First-principles data

crystal & space group & system & theory & result \\
\hline
tantalum carbide (TaC) & Fm-3m & with the lattice vectors of PaC & PBEsol & average nearest-neighbour interatomic distance 2.515 angstrom; mean distance between the tantalum site and the 6 closest atoms 2.515 angstrom \\
SnCO$_4$ & P4/nbm & - & PBE & volume 8.8 Å³ per atom \\
ordered Hf$_{0.2}$Zr$_{0.8}$N & C2/m & applied [010]–[100] shear of +4.5% & MACE-MPA-0 (machine-learned potential) & E$_{strain}$ 12.55 meV per atom; τ$_{shear}$ 7.399 GPa \\
ordered Cd$_{0.2}$Hg$_{0.8}$S & P3m1 & - & PBEsol & volume 25.4 Å³ per atom \\